heavily carbon-doped BAs (F-43m, 1.1×10²¹ dopant atoms/cm³ on 3.12% of the boron sites), periodic dopants in charge state q = 0, undoped lattice parameters from r2SCAN, w/o SOC
functional: LAK on r2SCAN geometries
remark: the same calculation in HSE06 missed its lab check
computed shift in bandgap energy from the undoped to the doped crystal (host-like band edges): -0.061 eV